DFT results

surface reaction CCN* → C2* + N* on the Si-terminated PtSi(011) surface (axes b < a < c)
functional: r²SCAN+rVV10//rev-vdW-DF2
remark: the same calculation in rev-vdW-DF2 missed its lab check; the surface itself rearranges
activation energy (E<sub>a</sub>) relative to the adsorbed reactant state: 3.45 eV

polar orthorhombic (Pca21) Hf0.5Zr0.5O2 with Sc on 6.25% of the cation sites and compensating vacancies on 1.56% of the O sites, (001) film at -1% biaxial strain, one quasi-random Hf15Zr15Sc2O63 cell
functional: r²SCAN+rVV10
remark: not checked against measurements
calculated bandgap energy (counting any defect levels): 3.89 eV